Simulation summary

Task: estimate the PBEsol result for BaRhAgAs2(1 0 0) (I-4m2) (film 6.7 angstroms in thickness).
Answer: work function 3.54 eV

Task: estimate the LDA result for the (010) surface of RbCuBr3 (Pbcn) (12.2 Å film) (remark: not the ground state; doubtful).
Answer: work function 5.07 eV

Q: What does PBEsol give for TaZrCu(1 0 0) (I4mm) (film 4.3 angstroms in thickness)?
A: The work function is 3.95 eV.

Q: What does PBEsol give for the (001) surface of HfVO4 (P21) (9.9 Å film)?
A: The work function is 2.76 eV.